DFT results

Th₂HfSe₆ in P-31m was studied in r²SCAN+rVV10, where its net magnetic moment μ equals 0.00 μB per atom.

Within r²SCAN+D4, Lu2C in R-3m (remark: the magnetic order is undecided) is found to have a net magnetic moment μ of 0.06 μB per atom.